Calculated properties

Hg2MnTa2Se6 in C2/m / r²SCAN+rVV10 / avg. Bader charge (Hg): 0.08 e / avg. Bader charge (Mn): 1.16 e / avg. Bader charge (Ta): 1.90 e / avg. Bader charge (Se): -0.85 e